Formula  Space group  Case  Method  Result
UPtAs  P6<sub>3</sub>/mmc, no. 194  -  r2SCAN  density ρ 13.39 g/cm3; atomization energy per atom 5.68 eV atom⁻¹
TiCCl<sub>4</sub>F<sub>4</sub>  P-1, no. 2  -  r²SCAN+D4  density ρ 2.32 g/cm3
CsOH·4H2O  P1  -  r²SCAN+rVV10  density ρ 2.64 g/cm3; atomization energy per atom 3.56 eV atom⁻¹
zirconium germanate  I4<sub>1</sub>/a, no. 88  -  r2SCAN  density ρ 6.02 g/cm3; E<sub>hull</sub> (compound itself excluded from the hull) -15 meV per atom; atomization energy per atom 6.29 eV atom⁻¹
NaTl-type KTl  -  -  r2SCAN  density ρ 6.13 g/cm3; E<sub>hull</sub> (compound itself excluded from the hull) 37 meV per atom; atomization energy per atom 1.61 eV atom⁻¹; density of states at the Fermi energy 0.22 per eV per atom
silver tetrachloropalladate  Cmce, no. 64  -  PBE  density ρ 4.43 g/cm3; E<sub>hull</sub> (compound itself excluded from the hull) 8 meV per atom; atomization energy per atom 2.56 eV atom⁻¹
WCoSi  Cmcm, no. 63  -  r2SCAN  density ρ 12.52 g/cm3; E<sub>hull</sub> (compound itself excluded from the hull) -37 meV per atom; atomization energy per atom 6.14 eV atom⁻¹; density of states at the Fermi energy 0.58 per eV per atom
LiRuF<sub>6</sub>  R-3, no. 148  -  r2SCAN  density ρ 3.74 g/cm3; E<sub>hull</sub> (compound itself excluded from the hull) -103 meV per atom; atomization energy per atom 3.98 eV atom⁻¹
ordered Hf<sub>0.5</sub>Ti<sub>0.5</sub>B<sub>2</sub>  P6/mmm, no. 191  -  r2SCAN  density ρ 8.11 g/cm3; E<sub>hull</sub> (compound itself excluded from the hull) 12 meV per atom; atomization energy per atom 7.05 eV atom⁻¹; density of states at the Fermi energy 0.11 per eV per atom
lithium iron(II) chloride  Cmmm, no. 65  -  r2SCAN  density ρ 2.61 g/cm3; E<sub>hull</sub> (compound itself excluded from the hull) -1 meV per atom; atomization energy per atom 3.51 eV atom⁻¹
Ni<sub>3</sub>Cd<sub>2</sub>S<sub>2</sub>  R-3m, no. 166  -  r2SCAN  density ρ 6.85 g/cm3; E<sub>hull</sub> (compound itself excluded from the hull) 57 meV per atom; atomization energy per atom 3.55 eV atom⁻¹; density of states at the Fermi energy 0.38 per eV per atom
Lu<sub>2</sub>OsCl<sub>2</sub>  R-3m, no. 166  ISPIN = 1  r²SCAN+rVV10  density ρ 9.24 g/cm3; atomization energy per atom 5.41 eV atom⁻¹; density of states at the Fermi energy 0.564 per eV per atom